DFT results

| compound | symmetry | system | theory | mean biaxial stress (tension positive) [GPa] |
|---|---|---|---|---|
| rhombohedral CoAg | R-3m | biaxially strained by +0.8% in the (0001) plane | r2SCAN | 2.626 |
| hexagonal Ca3Au2AgTl3 | P-62m | biaxially strained by +1.5% in the (0001) plane | r2SCAN | 1.468 |